Simulation summary

At the r²SCAN+SOC level, niccolite (NiAs) (biaxially strained by +1.5% in the (0001) plane) shows a density of states within about 0.2 eV of the Fermi level of 0.542 states/eV per atom and a mean Fermi velocity of 5.617 10⁵ m/s.

According to HSE12s, Mg2Sc6O (magnesium scandium oxide) (space group #225) has a volume of 21 Å³ per atom.